Simulation summary

At the r²SCAN with HSE06 band edges level, In vacancy in La3InO6 (space group Cmc21) (remark: further charges may be stable) shows a number of unpaired electrons in the +2 charge state of 1, a number of unpaired electrons in the +1 charge state of 0.00, a number of unpaired electrons in the 0 charge state of 1, a number of unpaired electrons in the -1 charge state of 0.00 and a number of unpaired electrons in the -3 charge state of 0.00.
At the r²SCAN+rVV10 with HSE06 band edges level, V_Se in Ba2 O1 Se1 (space group Pmn21, no. 31) (remark: further charges may be stable) shows a number of unpaired electrons in the +2 charge state of 0.00, a number of unpaired electrons in the +1 charge state of 1 and a number of unpaired electrons in the 0 charge state of 0.00.